First-principles data

[r²SCAN + T-matrix and Boltzmann transport] zinc-blende SiC, germanium on the carbon site (GeC), q = +2, 2 unpaired spins, without phonon-carrier scattering (remark: this method missed its lab check on dopants that give free carriers; the defect's scattering is probably a little low; leaves out scattering by the defect's spin or reorientation; may not be converged in the phonon mesh; rough, as its electronic state depends on the k-points): defect concentration at which κ_latt(300 K) is 10% below its defect-free value = 1.7e+18 per cm³, defect concentration at which κ_latt(300 K) is 50% below its defect-free value = 4.4e+19 per cm³